r²SCAN run on Y₃Rh₃In₂ (space group P6₃/mcm), neutral In antisite on the Rh site, vs. pure elements, 32 atoms/cell finished: formation enthalpy = 1.30 eV